Computed values

formula	system	functional	remark	coverage-averaged reaction energy, 0 → this coverage [eV]
initially clean GaAs(110) after adsorption of 13.3 Cl atoms per nm²	reaction HCl(g) → Cl(surface) + 1/2 H2(g), simulation cell with a 1.35 nm² cross-section parallel to the surface	HSE06//r2SCAN+rVV10	r2SCAN+rVV10 missed its lab check on metals; a rebuilt layer, which a real surface needn't reach	-0.39